DFT results

When double perovskite Sr₂CrTaO₆ is calculated with HSE, the electronic permittivity is 4.42, the refractive index is 2.10, the birefringence is 0.000, the reflectance below the gap is 0.126 and the electronic polarisability is 15.7 Å³ per formula unit. We ran HSE on Li-exchanged natrolite (Li₂Al₂Si₃O₁₀·2H₂O) and found that its electronic permittivity is 2.21, its refractive index is 1.49, its birefringence is 0.009, its reflectance below the gap is 0.038 and its electronic polarisability is 18.1 Å³ per formula unit. We ran r2SCAN+U and HSE06 on BaMgCoF₆ (C2/c) and found that its electronic permittivity is 2.07, its ionic permittivity is 5.15, its refractive index is 1.44, its birefringence is 0.001, its reflectance below the gap is 0.032 and its electronic polarisability is 8.63 Å³ per formula unit. We ran r2SCAN and r2SCAN+rVV10 on Ba₃AlP₃ (Cmce) and found that its electronic permittivity is 7.77, its ionic permittivity is 11.9, its refractive index is 2.79, its birefringence is 0.129, its reflectance below the gap is 0.223 and its electronic polarisability is 35.0 Å³ per formula unit. We ran HSE on Y₂WO₆ (yttrium oxytungstate) (P2₁2₁2₁) and found that its electronic permittivity is 4.04, its refractive index is 2.01, its birefringence is 0.007, its reflectance below the gap is 0.112 and its electronic polarisability is 14.0 Å³ per formula unit. We ran HSE on Al₄C₂SeS (I-4) and found that its electronic permittivity is 6.18, its refractive index is 2.49, its birefringence is 0.069, its reflectance below the gap is 0.182 and its electronic polarisability is 19.1 Å³ per formula unit. When Tl₂Nb₃Br₉ (C2/m) is calculated with r2SCAN and r2SCAN+rVV10, the electronic permittivity is 5.54, the ionic permittivity is 4.16, the refractive index is 2.35, the birefringence is 0.010, the reflectance below the gap is 0.163 and the electronic polarisability is 57.7 Å³ per formula unit. We ran r2SCAN and r2SCAN+rVV10 on AuIn5Se8 (P-42m) (remark: has imaginary modes) and found that its electronic permittivity is 8.32, its refractive index is 2.88, its birefringence is 0.027, its reflectance below the gap is 0.235, its electronic polarisability is 66.3 Å³ per formula unit and its highest polar longitudinal frequency is 234 cm-1. When Ag₂Al₂SeS₃ (C2) is calculated with HSE, the electronic permittivity is 5.23, the refractive index is 2.29, the birefringence is 0.075, the reflectance below the gap is 0.153 and the electronic polarisability is 24.6 Å³ per formula unit. We ran r²SCAN on Zn₂GaPN₄ (I-4) and found that its electronic permittivity is 5.13, its ionic permittivity is 4.83, its refractive index is 2.26, its birefringence is 0.013, its reflectance below the gap is 0.150 and its electronic polarisability is 11.7 Å³ per formula unit. When AgCu₂PS₄ (Pmn2₁) is calculated with r²SCAN, the electronic permittivity is 7.83, the ionic permittivity is 1.75, the refractive index is 2.80, the birefringence is 0.076, the reflectance below the gap is 0.224 and the electronic polarisability is 24.5 Å³ per formula unit. We ran HSE on Mg(XeF₂)₂(AsF₆)₂ (Pbam) and found that its electronic permittivity is 2.06, its refractive index is 1.44, its birefringence is 0.108, its reflectance below the gap is 0.032 and its electronic polarisability is 20.7 Å³ per formula unit. We ran r²SCAN on Sr3La4O9 (Cc) and found that its electronic permittivity is 4.20, its ionic permittivity is 22.8, its refractive index is 2.05, its birefringence is 0.013, its reflectance below the gap is 0.118 and its electronic polarisability is 32.1 Å³ per formula unit. We ran r²SCAN on Hg(OH)F (mercury(II) hydroxide fluoride) (P2₁2₁2₁) and found that its electronic permittivity is 3.43, its ionic permittivity is 5.32, its refractive index is 1.85, its birefringence is 0.180, its reflectance below the gap is 0.089 and its electronic polarisability is 5.45 Å³ per formula unit. When GaAlTe₂ (P-6m2) is calculated with HSE, the electronic permittivity is 7.61, the refractive index is 2.76, the birefringence is 0.396, the reflectance below the gap is 0.219 and the electronic polarisability is 20.2 Å³ per formula unit. When Gd₂SnS₅ (Pbam) is calculated with HSE, the electronic permittivity is 8.21, the refractive index is 2.87, the birefringence is 0.127, the reflectance below the gap is 0.233 and the electronic polarisability is 28.6 Å³ per formula unit.